a shorted capacitor of wurtzite Al0.67Sc0.33N (0001) between Mo(110) electrodes (8 cation planes thick, ordered alloy with zigzag chains of the rarer cation, bcc Mo strained to fit the film, abrupt single-domain model, with Al in place of the metal of the electrode's first plane at its top interface, polarized away from the top interface, at the interface that the polarization points toward) was studied in r2SCAN+rVV10 (remark: not checked against measurements; an electrode reconstructed), where its areal density of contacts from the film's N to the electrode's Mo equals 1.2 per nm², its shortest length of contacts from the film's N to the electrode's Mo equals 2.61 Å, its mean length of contacts from the film's N to the electrode's Mo equals 2.61 Å, its areal density of contacts from the film's Al to the electrode's Mo equals 19.3 per nm², its shortest length of contacts from the film's Al to the electrode's Mo equals 2.75 Å and its mean length of contacts from the film's Al to the electrode's Mo equals 3.00 Å.